Simulation summary

Calculations on a slab model of the monoclinic Hf0.5Zr0.5O2 (110) surface (P21/c, free-standing, 8 cation layers) (alternating Hf and Zr planes, 3 HCl adsorbed per 38 Å² cell on each surface) with PBEsol on r2SCAN+rVV10 geometries (remark: not checked against measurements; sensitive to the arrangement of H) yield a magnitude of the difference between its faces' vacuum levels of 0.13 eV.